* amorphous SiO2 slab terminated with OH at an areal density of 4.1 nm⁻², etch step (*O)2SiF2 + SF4(g) → (*O)SiF3 + *OSF3 (SF4 breaking the Si-O back bond; once the site has reacted with 1 HF), at the Si that starts bonded to F at 1.57, F at 1.58, O at 1.59 and O at 1.61 Å, whose 1.61 Å bond breaks, 1.45 nm² cell: rev-vdW-DF2//r2SCAN+rVV10 (remark: not checked against measurements; one patch of a glass that a learned potential made; one site of one small amorphous model; the surface is metastable, as it has a lower form) adsorption energy before reaction (negative if bound) -0.56 eV, reaction energy (from the separated reactants to the product) -0.32 eV, reaction energy (from the separated reactants to the product, at the best site found) -0.72 eV
* fcc Au, interstitial carbon diffusion, path: the lowest for long-range travel: r2SCAN meta-GGA (remark: the same calculation in PBEsol missed its lab check) migration volume (positive if pressure raises the barrier) -0.7 Å³, slope of the migration barrier with tensile biaxial strain in the (111) plane (minimum over orientations) -76 meV/%, slope of the migration barrier with tensile biaxial strain in the (111) plane (maximum over orientations) 30 meV/%, slope of the migration barrier with tensile strain under uniaxial stress along [100] 0 meV/%
* the reaction TiCl4* → TiCl3* + Cl* on Si-terminated C54-TiSi2(111) precovered with 17.6 H per nm², 1.36 nm² cell: optB88-vdW//rev-vdW-DF2 (remark: the same calculation in rev-vdW-DF2 missed its lab check on clean surfaces' barriers; the surface itself rearranges; the layer has a lower arrangement that the search missed; the barrier may be too high, as the path starts above the reactants' lowest state; the search may have missed a lower arrangement of the layer; may include a further rebuilding of the surface) activation barrier from the adsorbed reactant 0.82 eV
* La in place of Al in the a-Al2O3 stack between TiN(001) electrodes, with an added 5.2 O/nm², 6.3 Å from the electrode's outer plane at interface 1, in the amorphous Al2O3, at a site bonded to 6 O, 8.6×10¹³ per cm²: r2SCAN meta-GGA (remark: one site in one model; includes a wider rearrangement of the stack; not checked against measurements) formation energy at the electrode's Fermi level (against double hcp La and fcc Al) 1.88 eV
* one excess Mo atom in amorphous carbon hydrogenated to 36 at.% H, mean over cells' lowest sites: HSE06 on r2SCAN geometries (remark: not checked against measurements; the glass is a bond-switching model; an electronic state is unsure) transition level above valence band (+1/0) 0.46 eV
* conversion of [Sn(C2H9N2)(OH)(H2O)3]²⁺ to [Sn(C2H8N2)(C2H9N2)(OH)]²⁺ in water with uptake of one C2H8N2 and loss of 3 H2O, ligand, in any protonation state: ethylenediamine: PBE0-D3(BJ)/SMD//B3LYP-D4 with no outer waters (remark: the same calculation in ωB97M-V/SMD missed its lab check; the method's mean absolute error on like measurements is 10.0 log units) log10 of the binding constant at 25 °C 12.0
* O vacancy in the near-interface region of SiO2 on strained Si0.5Ge0.5(001) (matched to Si), 0.9 Å into the Si0.5Ge0.5 from interface 1, total charge 0, reaction: Si-Si + HF → Si-F + H-Si: HSE06 hybrid DFT (remark: one path at one site in one model; the reactants have a lower arrangement; not checked against measurements) energy of the initial state relative to the neutral site alone and HF in the gas 0.17 eV
* baddeleyite (ZrO2), fluorine-on-oxygen substitution complexed with a gallium-on-zirconium substitution (FO–GaZr), charge -2, on the O site with 3 Zr at 2.05 to 2.16 Å: r2SCAN meta-GGA (remark: such values missed their lab check) initial-state O 1s binding-energy shift from the perfect crystal (one atom 3.5 Å from the defect's centre, the lower in value of 2 sorts there) -0.49 eV, initial-state O 1s binding-energy shift from the perfect crystal (one atom 3.5 Å from the defect's centre, the higher in value of 2 sorts there) -0.31 eV, initial-state O 1s binding-energy shift from the perfect crystal (one atom 3.6 Å from the defect's centre, the lower in value of 2 sorts there) -0.34 eV, initial-state O 1s binding-energy shift from the perfect crystal (mean over 2 atoms 3.6 Å from the defect's centre, the higher in value of 2 sorts there) -0.21 eV
* interstitial hydrogen close to the interface of Al2O3 with the (0001) face of 4H-SiC, 2.4 Å into the amorphous Al2O3 from interface 2, the C face, (000-1), of 4H-SiC against Al2O3, bonded to 1 O at charge +1, bonded to 2 Al at charge -1: TASK (remark: one site in one model; shallow levels aren't counted; its depth differs with its charge) stable charge with the Fermi level at the VBM of 4H-SiC 1 e, stable charge with the Fermi level at the CBM of 4H-SiC -1 e
* zinc-blende GaP [F-43m, No. 216], molybdenum-on-gallium substitution (MoGa), in its lowest form at each charge: HSE06 hybrid DFT (remark: not checked against measurements) transition level above valence band (+1/0) 0.93 eV, pressure coefficient of the transition level's height above the valence band (+1/0) -14 meV/GPa, pressure coefficient of the transition level's depth below the conduction band (+1/0) -6 meV/GPa
* Mg-Zr co-doped wurtzite AlN with 16.7% Mg and 16.7% Zr on the cation sites, (0001) film at 0% biaxial strain, one quasi-random Al32Mg8Zr8N48 cell, uniform polarization reversal through the layered hexagonal structure: DFT-LDA (remark: the same calculation in r2SCAN+rVV10 missed its lab check; real films switch at far lower fields) intrinsic coercive field from the path's steepest slope (forward) 21.8 MV/cm, intrinsic coercive field from the path's steepest slope (backward) 21.0 MV/cm
* amorphous In-Ga-Zn-O (In:Ga:Zn = 1:3:2), O atom (neighbours Ga at 1.83 Å (which has 4 O), Ga at 1.83 Å (4 O), Zn at 1.92 Å (4 O)), defect-free, quenched sample 8: HSE06 ΔSCF on r2SCAN geometries (remark: not checked against measurements; a learned potential made the glass) core-level O 1s binding-energy shift (relative to its element's mean in the defect-free film) 0.17 eV
* zinc-blende GaAs, sulfur-on-arsenic substitution complexed with an arsenic vacancy (SAs–VAs), net spin 0 μB at charge 0 and 1 μB at charge -1: HSE06 + one-dimensional multiphonon theory (remark: the same atoms are lower as another defect; it has rearranged away from the named sites; one vibration describes it poorly; depends on where the coupling is taken; such values missed their lab check badly, and real capture can be far faster) direct multiphonon capture cross-section at 300 K (electron capture at charge 0) 6.9e-21 cm², direct multiphonon capture cross-section at 150 K (electron capture at charge 0) 3.3e-22 cm², direct multiphonon capture cross-section at 450 K (electron capture at charge 0) 1.6e-20 cm², direct multiphonon capture coefficient at 300 K (electron capture at charge 0) 3.3e-13 cm³/s, activation energy of the capture cross-section near 300 K (electron capture at charge 0) 0.07 eV
* lone Ti adatom at a square-microfaceted A step on Cu(111): r2SCAN+rVV10 (remark: the adatom is metastable, as it's lower once it enters or rearranges the surface) energy at the step's foot relative to the terrace -0.704 eV
* bare anatase TiO2(101), C atom (in C9H21O3Ti; bonded to H, O and 2 C; C-O 1.41 Å, C-C 1.52 Å) of the adsorbed product of the step Ti(OiPr)4 → Ti(OiPr)3* + OiPr*, coverage 0.86 per nm²: HSE06 ΔSCF on r2SCAN+rVV10 geometries (remark: its lab check passed, but had no case like this; the product may have lower forms) core-level C 1s binding energy (from the vacuum level of the adsorbate-free surface, calibrated to one measured line) 292.62 eV
* N2H4* dissociation to 2 NH2* on Mo(321) pre-covered with 7.2 Cl atoms/nm², 1.11 nm² cell: rev-vdW-DF2 N-N distance in the transition state (breaking bond) 1.90 Å, magnitude of the transition state's imaginary frequency (rigid slab) 517 cm-1, net Bader charge on the adsorbate in the transition state -0.22 e, zero-point correction to the forward barrier -0.12 eV
* HI adsorbed on the I-precovered (6.4 nm⁻²), Si-terminated (112) surface of tetragonal WSi2, 1.24 nm² cell: r2SCAN+rVV10//rev-vdW-DF2 (remark: the same calculation in rev-vdW-DF2 missed its lab check on clean surfaces; the surface itself rearranges; an adsorbed state may be short-lived) change in adsorption energy from the clean surface (positive if weaker) 0.05 eV
* gas-phase dissociative electron attachment e⁻ + TiH(vinyl)3 → TiH(vinyl)2 + C2H3⁻: PBE0-D3(BJ)//ωB97X-D3(BJ) (remark: not checked against measurements) thermochemical threshold energy at 0 K 2.21 eV
* beta-SiC, carbon antisite on the silicon site complexed with a silicon vacancy (CSi–VSi), 3C polytype, charge -1, Cs symmetry, local vibrational mode: the 3rd highest of 3, mostly of atoms other than the defect's C, in a phonon gap: r2SCAN meta-GGA (remark: its lab check passed, but had no case like this) harmonic wavenumber 663 cm-1, harmonic wavenumber (¹³C in place of ¹²C at the defect's C) 662 cm-1
* AlH(CH3)2* dissociation to AlH(CH3)* and CH3* on the Al-terminated Al3Ti(110) surface at a precoverage of 10.0 Cl nm⁻², 1.4 nm² cell: harmonic transition-state theory on r2SCAN+rVV10//rev-vdW-DF2 (remark: the same calculation in rev-vdW-DF2 missed its lab check on clean surfaces' barriers; the surface itself rearranges; an adsorbed state may be short-lived; the layer has a lower arrangement that the search missed; may include a further rebuilding of the surface; only an estimate, as no saddle converged) log10 of the forward rate constant in s⁻¹ (200 °C) -0.5, log10 of the forward rate constant in s⁻¹ (300 °C) 1.5, log10 of the forward rate constant in s⁻¹ (400 °C) 2.9
* low-density non-crystalline InGaZnO4 (mass density 5.24 g/cm³), In atom (with a share of the trapped electrons; neighbours O at 2.10, 2.17, 2.20, 2.24 and 2.32 Å; nearest metal In at 2.86 Å; 1.98 Å from the defect) at an O vacancy with one H 2.6 Å away (charge -1; as H on metal; the missing O was bonded to 2 In and 2 Zn; the metals nearest to the vacant site are In at 1.6 Å, In at 2.0 Å, Zn at 2.2 Å, Zn at 2.3 Å and Ga at 3.4 Å): LAK on r2SCAN geometries (remark: such values missed their lab check, which had only other elements; a learned potential made the glass; metals trap two of the electrons, and in HSE06 such forms are almost never as stable as charge +1) quadrupole coupling C_Q of ¹¹⁵In 181 MHz, field-gradient asymmetry η 0.65
* clean Ru(0001), band of the bend of SiH bonded to three Ru (mixed with the antisymmetric stretch of H bonded to Ru and Si; symmetric stretch of H bonded to Ru and Si; the highest in wavenumber of 3 such; one mode per cell) at the reacting site before the step Cl* + SiH3* → SiH3Cl (earlier: SiH3Cl dissociates at its bond to Cl), 1.0 nm² cell: DFT (PBEsol) (remark: not checked against measurements) infrared intensity (per cell, field normal to the surface) 1.8 km/mol
* polar Pca2_1 Hf0.5Zr0.5O2(001) slab between the (110) faces of two molybdenum electrodes shorted together, 8 cation planes thick, ordered alloy, bcc Mo strained to fit the film, abrupt single-domain model, polarization counted from cubic fluorite, polarized from bottom to top, with one added O atom between cation planes 5 and 6 from the bottom, one per 79 Å², neutral cell: PBEsol on r2SCAN+rVV10 geometries (remark: not checked against measurements; the added atom left the layer that it was put in; the defect may be spread over several sites; includes a change in the film far from the defect) formation energy of the added O (relative to O2 at 0 K, uncorrected) -3.62 eV
* the reaction CH3CCHCCH2* → CH3CCHCCH* + H* on Al-terminated Ni2Al3(10-11): harmonic transition-state theory on optB88-vdW//rev-vdW-DF2 (remark: the same calculation in rev-vdW-DF2 missed its lab check on barriers) log10 of the forward rate constant in s⁻¹ (200 °C) 2.7, log10 of the forward rate constant in s⁻¹ (300 °C) 4.6, log10 of the forward rate constant in s⁻¹ (400 °C) 6.0, log10 of the backward rate constant in s⁻¹ (300 °C, per site at unit coverages) 2.3
* the reaction cyclo[C(CH2CH3)CH2CH2CH2CH]* → cyclo[C(CH2CH3)CH2CH2CHCH]* + H* on Al-terminated NiAl(100): optB88-vdW//rev-vdW-DF2 (remark: the same calculation in rev-vdW-DF2 missed its lab check) activation barrier from the adsorbed reactant 0.86 eV, energy of the transition state relative to the gas-phase reactant -0.94 eV
* antipolar orthorhombic (Pbca) HfO2 with Y on 6.25% of the cation sites and compensating vacancies on 1.56% of the O sites, with the dopants filling adjacent cation planes in turn, normal to the polar phase's c axis, stress-free, Hf30Y2O63 cell: r2SCAN+rVV10 mean Bader charge of Y 2.22 e, mean Bader charge of Hf 2.73 e, mean Bader charge of O -1.37 e
* an O vacancy with added N near the interface of monoclinic HfO2(001) on amorphous SiO2, 5.9 Å into the monoclinic HfO2 from interface 1: r2SCAN meta-GGA (remark: one site in one model; not checked against measurements) binding energy (positive if bound) relative to a free N atom (charge +2 before and after) 2.07 eV, binding energy (positive if bound) relative to a free N atom (charge +1 before and after) 4.04 eV, binding energy (positive if bound) relative to a free N atom (charge 0 before and after) 6.19 eV, binding energy (positive if bound) relative to a free N atom (charge -1 before and after) 9.39 eV, binding energy (positive if bound) relative to a free N atom (Fermi level at the VBM of monoclinic HfO2) 2.65 eV, binding energy (positive if bound) relative to a free N atom (Fermi level at mid-gap of monoclinic HfO2) 5.56 eV
* clean (001)-oriented monoclinic HfO2 surface, F atom (bonded to W; one of 2 alike) of intact adsorbed WF6, coverage 0.95 per nm²: r2SCAN on r2SCAN+rVV10 geometries (remark: the surface is metastable, as it has a lower form; at best metastable, as a reacted form is lower; a bond of the surface opens) Bader charge of F (ground state) -0.54 e, range of the initial-state F 1s shifts over the like atoms (highest less lowest) 0.05 eV
* Ru diffusion along the coincidence interface of Rh(111) with Ta-terminated WC-type TaN(0001), matched at 16:13 surface cells, rotated by 13.9°, TaN strained by 1.5% and 1.5%: RPBE (remark: the same calculation in r2SCAN missed its lab check; an idealized interface; not relaxed in its magnetic state) segregation energy from its most stable site in bulk Rh (negative if bound) 0.07 eV
* reaction Hf(N(CH3)2)2* + H* → Hf(N(CH3)2)* + HN(CH3)2* on Hf/N-terminated HfN(100): rev-vdW-DF2 (remark: the saddle is only one stage's, and another may be higher; a much lower path may exist; DFT didn't follow the whole path) Hf-N distance in the transition state (breaking bond) 2.23 Å, N-H distance in the transition state (forming bond) 1.41 Å, magnitude of the transition state's imaginary frequency (rigid slab) 1374 cm-1, net Bader charge on the adsorbate in the transition state 0.14 e, zero-point correction to the forward barrier -0.01 eV
* clean Co(0001), Zn atom (in C2H5Zn; bonded to C, and to 3 Co of the surface) of the adsorbed product of the step ZnEt2 → ZnEt* + Et*, coverage 1.19 per nm²: r2SCAN on r2SCAN+rVV10 geometries (remark: the product may have lower forms) Bader charge of Zn (ground state) 0.45 e, Bader charge of Zn (with the core hole, counting its charge) 0.70 e, adsorbate's gain of Bader electrons with the core hole (which overstates the charge transfer) 0.82
* near-interface H interstitial at SiO2 on GaN(1-100), 4.6 Å into the amorphous SiO2 from interface 1, bonded to 1 O at charge +1, bonded to 1 Si at charge -1: HSE06 hybrid DFT (remark: one site in one model; a metastable level; its depth differs with its charge; this method missed its lab check) transition level above valence band of GaN (0/-1) 2.68 eV, transition level below conduction band of GaN (0/-1) 0.53 eV, transition level above valence band of amorphous SiO2 (0/-1) 3.72 eV, transition level below conduction band of amorphous SiO2 (0/-1) 3.75 eV